With r²SCAN with semicore states, we obtain for an In atom (bonded to 5 O at 2.08 to 2.17 Å) in amorphous multicomponent oxide with In, Ga and Zn cations in a mole ratio of 5:1:6 (pristine, quenched model 4) (remark: such values missed their lab check, which had only other elements; a learned potential made the glass) a C_Q (e²qQ/h) of ¹¹⁵In of 133 MHz. Calculations on Gd,Ti-codoped t-ZrO2 (P42/nmc) with 12.5% Gd and 6.25% Ti on the cation sublattice and 3.12% of O sites vacant for charge compensation (cell and ions relaxed to zero stress, single Zr26Gd4Ti2O62 SQS cell) with r²SCAN+rVV10 (remark: the tetragonal cell is distorted, and is tetragonal only on average; the cell is held, and may deform if free) yield a mean Z* of Gd of 4.08 e, a mean Z* of Zr of 5.42 e, a mean Z* of Ti of 5.13 e and a mean Z* of O of -2.70 e. Calculations on the BCl + O⁻ channel of DEA to gaseous BOCl with CCSD(T)//ωB97X-D3(BJ) (remark: not checked against measurements) yield a thermochemical reaction threshold ΔE(0 K) of 6.67 eV. Calculations on O_i in a-In-Ga-O (In:Ga = 1:2) (peroxide-type site, coordination in charge state 0: O_a (Ga 1.95 Å, In 2.36 Å), O_b (Ga 1.91 Å, In 2.17 Å)) with HSE06 (remark: a learned potential made the glass; not checked against measurements, and a related check on crystals missed; one site in one model; includes a lasting rearrangement of the glass) yield a (0/2−) level relative to the valence band maximum of 1.45 eV. Calculations on the Ga + In system (two neutral atoms in free space) (lowest electronic state found, unrestricted calculation) with scalar-relativistic r²SCAN yield a number of excess majority-spin electrons at a distance of 0.8 Å of 0.00, a number of excess majority-spin electrons at a distance of 0.9 Å of 0.00, a number of excess majority-spin electrons at a distance of 1 Å of 2, a number of excess majority-spin electrons at a distance of 1.1 Å of 2, a number of excess majority-spin electrons at a distance of 1.2 Å of 2 and a number of excess majority-spin electrons at a distance of 1.3 Å of 2. Calculations on chlorine at the Σ3 (111) coherent twin boundary with a [1-10] tilt axis in fcc iridium (substitutional at Ir site, 3.12 solute atoms/nm²) with LAK + Landauer transport (remark: the same calculation in r2SCAN missed its lab check on pure metals' clean boundaries; may not be converged) yield a ΔγGB (specific resistance change from the clean GB) of 0.263 fΩ m², a RA product of 0.363 fΩ m², an average electron reflection coefficient of 40.2 % and a Landauer conductance per unit area of 1.108 ×10¹⁵ S/m². With LC-ωPBE-D3(BJ)/SMD//B3LYP-D4, we obtain for Si–Si bond rupture on H₂O attack in aqueous medium (silicon represented by the cluster Si(SiH3)2(OH)–SiH3) (neat H₂O, direct path not via an adduct, 2 added explicit H₂O) (remark: this method missed its lab check) a G_rel of the reactant complex (RC) at 25 °C, with the infinitely separated reactants set to zero of 15.4 kJ/mol, a ΔG(separated reactants → TS, 25 °C) for concerted Si–O formation, Si–Si cleavage and 4 H transfers of 135.1 kJ/mol and a Gibbs free energy of the product complex relative to the separated reactants at 25 °C of -59.2 kJ/mol. With PBE0-D3(BJ) on r²SCAN+rVV10 geometries, we obtain for one He atom in amorphous organosilica (SiCOH) with a quarter of its siloxane linkages replaced by Si-CH2-Si (represented by Si32C16O48H32) (lowest-energy site in one cell, centered 2.79 Å from the nearest atom of the pristine glass, shortest contact He–H 2.80 Å) (remark: not checked against measurements; the glass is a bond-switching model) an incorporation energy E_inc (free-gas reference, negative means bound) of -0.04 eV. With RPBE, we obtain for W at the (10-13)[1-210] symmetric tilt grain boundary in hcp Ru (1.5 solute atoms per nm²) (remark: the same calculation in r2SCAN missed its lab check) a ΔE_seg of the lowest-energy segregation site vs. the most stable bulk Ru site (negative = favourable) of -0.25 eV. Calculations on a Zn atom (neighbours O at 1.91, 2.06 and 2.18 Å; H at 1.66 Å; nearest metal Zn at 2.74 Å; 1.61 Å from the defect) at an O vacancy holding one H (charge +1; as H on metal; the missing O was bonded to 2 Ga and 2 Zn; nearest metals Zn at 1.6 Å, Zn at 2.2 Å, Ga at 2.3 Å, Ga at 2.6 Å and Ga at 3.5 Å) in amorphous InGaZnO4 cooled from the melt at 3 K/ps with r2SCAN (remark: not checked against measurements; a learned potential made the glass; without the cell's charged background, about 0.2 eV higher per unit of positive charge; with the core hole its sign may differ) yield an initial-state ΔBE(Zn 1s) vs. the Zn mean in the defect-free film of 0.90 eV and a Zn 1s BE shift (initial state only, same atom, defective minus pristine) of 0.62 eV. Calculations on the etch step *WOCl + *Cl → WOCl2(g) (the W is an adatom, and takes Cl from the terrace) on W(110) with 0.9×10¹⁴ cm⁻² Cl adsorbed on the terrace (in-plane supercell area: 1.13 nm2) with r²SCAN+rVV10 yield a zero-point correction to the activation barrier of -0.02 eV. With ωB97X-D3(BJ), we obtain for the pre-reaction complex of the gas-phase protolysis WCl5 + HN(CH3)2 → W(N(CH3)2)Cl4 + HCl (spin doublet) a tungsten–chlorine distance for the bond that the reaction cleaves of 2.30 angstrom, a Mayer bond order of the W–Cl bond broken in the reaction of 1.08, a hydrogen–nitrogen distance for the bond that the reaction cleaves of 1.02 angstrom, a Mayer bond order of the H–N bond broken in the reaction of 0.94, a separation of the tungsten and nitrogen atoms between which the reaction forms a bond of 2.30 angstrom and a W-N MBO (bond formed on reaction) of 0.45. With PBEsol on rescaled r²SCAN geometries, we obtain for O trapped at a vacancy of Si in TiSi2 (space group Cmcm) (the lowest of the inequivalent Si sites, O next to 1 Si and 2 Ti, including the vacancy's formation, O taken from O2 gas, removed Si referred to the pure element) (remark: not checked against measurements) an energy of solution ΔE_sol (ZPE not included) of -0.71 eV and an E_sol incl. r2SCAN ZPE of -0.69 eV. With B2GP-PLYP-D3(BJ)//ωB97X-D3(BJ), we obtain for the gas-phase dissociative electron attachment e⁻ + LaCl2 → LaCl + Cl⁻ (remark: not checked against measurements; a ground state's spin is unsure) a thermochemical reaction threshold ΔE(0 K) of 1.73 eV. Calculations on polar orthorhombic (Pca21) HfO2 with B on 6.25% of the cation sites and compensating vacancies on 1.56% of the O sites (stress-free, one quasi-random Hf30B2O63 cell, single domain, axis 1 the long one and 3 along the polarization as counted from fluorite) with r2SCAN (remark: not checked against measurements) yield a C44 of 82 GPa, a C55 of 67 GPa and a C66 of 110 GPa. Calculations on the reaction MoO2Cl2 → MoO2Cl* + Cl* at a full inhibitor layer of HCOOH (bound by HCOOH → CHO2* + ½ H2; 7.2 per nm²), less one molecule per cell, on clean Mo(110) surface (supercell area 1.54 nm², p_gas = 10 Pa) with transition-state theory on optB88-vdW//r²SCAN+rVV10 (remark: not checked against measurements; the product can fall back, so it assumes a further step that takes 1 s; with estimated vibrations) yield a log10(r_net / s⁻¹) per site at 250 °C, competing reactions neglected of -7.7, a log10(r_net / s⁻¹) per site at 400 °C, competing reactions neglected of -6.6 and a log10(r_net / s⁻¹) per site at 550 °C, competing reactions neglected of -7.8.